{"formula": "scandium-doped wurtzite ZnO (4.17% of the cation sites) with 2.08% compensating cation vacancies", "case": "stress-free, Zn45Sc2O48 SQS supercell, one configuration, monodomain", "xc": "r2SCAN", "remark": "not checked against measurements", "stiffness coefficient C11 [GPa]": 195, "stiffness coefficient C12 [GPa]": 119, "stiffness coefficient C13 [GPa]": 96, "stiffness coefficient C33 [GPa]": 140, "stiffness coefficient C44 [GPa]": 37}